Calculated properties

bare TiN(100), reaction Mo(CO)6 → Mo(CO)5* + CO* at a full inhibitor layer of acetic acid (bound by AcOH → C2H3O2* + ½ H2; 5.6 per nm²), 1.78 nm² cell; r2SCAN+rVV10; reacting Mo–C bond distance at the saddle point: 3.26 angstrom; reacting C–Ti bond distance at the saddle point: 4.82 angstrom